| crystal | space group | method | result | expt. |
|---|---|---|---|---|
| SiAs2Te4 | R-3m | r2SCAN+D4 | density 6.07 g/cm³; energy above competing phases 124 meV/atom; states at Fermi level 0.029 per eV per atom | - |
| Sc4TaV3Ir8Sb8 | P-4 | r²SCAN | density 10.61 g/cm³; energy above competing phases 2 meV/atom; cohesive energy 5.64 eV/atom | - |
| Be4Cu3Pd | I4/mmm | r²SCAN | density 6.90 g/cm³; energy above competing phases 17 meV/atom; cohesive energy 4.08 eV/atom; states at Fermi level 0.27 per eV per atom | - |
| Bi2Pb12Se15 | I4/m | r2SCAN+rVV10 | density 7.94 g/cm³; energy above competing phases 19 meV/atom; cohesive energy 3.47 eV/atom | - |
| GaGeO2N | C2/m | r²SCAN | density 6.02 g/cm³; energy above competing phases 82 meV/atom | - |
| Ta6O7 | Fm-3m | r²SCAN | density 12.78 g/cm³; energy above competing phases 118 meV/atom; cohesive energy 7.44 eV/atom; states at Fermi level 0.02 per eV per atom | - |
| Be13B6 | C2/m | r²SCAN | density 2.07 g/cm³; cohesive energy 4.56 eV/atom; states at Fermi level 0.185 per eV per atom | - |
| Ta2O3Cl3 | Ibam | HSEsol | density 4.41 g/cm³ | - |
| Nb3TiO6 | R-3 | r2SCAN+U | density 5.36 g/cm³; energy above competing phases -42 meV/atom | - |
| Ag2GeS3 | Cmc2_1 | r²SCAN | density 4.76 g/cm³; energy above competing phases 5 meV/atom; cohesive energy 3.38 eV/atom | density 4.828 g/cm³ (orthorhombic, calculated from lattice parameters, X-ray) |
| Ti4As3 | I-43d | GGA-PBEsol | density 6.32 g/cm³; energy above competing phases 6 meV/atom; states at Fermi level 0.82 per eV per atom | - |
| MnFeCo4GaSi | P4/mmm | r²SCAN | density 8.30 g/cm³; energy above competing phases 10 meV/atom; cohesive energy 4.63 eV/atom; states at Fermi level 0.26 per eV per atom | - |
| CdTa2C | P6_3/mmc | r²SCAN | density 13.06 g/cm³; energy above competing phases 133 meV/atom; cohesive energy 6.54 eV/atom; states at Fermi level 0.25 per eV per atom | - |
| In2Cu2Te3I2 | C2 | r2SCAN+rVV10 | density 5.70 g/cm³; cohesive energy 3.01 eV/atom | - |
| SnY3Se2 | C2/c | r²SCAN | density 5.74 g/cm³; energy above competing phases -3 meV/atom; cohesive energy 5.13 eV/atom; states at Fermi level 0.28 per eV per atom | - |
| TlPd | P6_3/mmc | r²SCAN | density 13.01 g/cm³; energy above competing phases 169 meV/atom; cohesive energy 3.17 eV/atom; states at Fermi level 0.60 per eV per atom | - |
| Ta3Ge | Cmcm | r²SCAN | density 14.72 g/cm³; energy above competing phases 54 meV/atom; cohesive energy 7.21 eV/atom; states at Fermi level 0.44 per eV per atom | Ta3Ge (Fe3P type, I-4): density 14.83 g/cm³ (X-ray density, X-ray powder diffraction) |
| ZnCu2Y | P6_3/mmc | r²SCAN | density 6.86 g/cm³; energy above competing phases 20 meV/atom; cohesive energy 3.62 eV/atom; states at Fermi level 0.69 per eV per atom | - |
| BiGeAsO6 | P312 | r²SCAN | density 7.06 g/cm³; cohesive energy 4.44 eV/atom | - |
| Rb8HfS4 | F-43m | r2SCAN+rVV10 | density 2.58 g/cm³; energy above competing phases 162 meV/atom; cohesive energy 2.94 eV/atom; states at Fermi level 0.21 per eV per atom | - |
| Zr4SeS3 | P-6m2 | r²SCAN | density 6.08 g/cm³; energy above competing phases 7 meV/atom; cohesive energy 6.05 eV/atom; states at Fermi level 0.08 per eV per atom | - |
| BaHfP2 | R-3m | HSE06 | density 6.40 g/cm³; energy above competing phases 28 meV/atom | - |
| W3Mo | Fm-3m | r²SCAN | density 16.97 g/cm³; energy above competing phases 2 meV/atom; cohesive energy 7.39 eV/atom; states at Fermi level 0.45 per eV per atom | - |
| Al2Ti5C3 | R-3m | r²SCAN | density 4.16 g/cm³; energy above competing phases 0 meV/atom; cohesive energy 6.19 eV/atom; states at Fermi level 0.31 per eV per atom | - |